First-principles data

Q: What does r2SCAN meta-GGA give for spinel CdCr2O4 (Fd-3m) (spins ferromagnetic)?
A: The largest local magnetic moment (spin contribution) is 2.918 Bohr magnetons.

Q: What does PBE+U give for monoclinic Rb2ZnV2O7 (Cc, No. 9)?
A: The largest local magnetic moment (spin contribution) is 0.000 Bohr magnetons.